Calculated properties

otherwise H-terminated 4H-SiC(000$\bar{1}$), reaction PH3(g) → PH2* + H* (dissociative adsorption) at two neighbouring top atoms (bare C and bare C), periodic surface cell, 0.98 nm² by r²SCAN+rVV10 -> bond distance of the new P-C bond in the product state 1.85 Å, bond distance of the new H-C bond in the product state 1.10 Å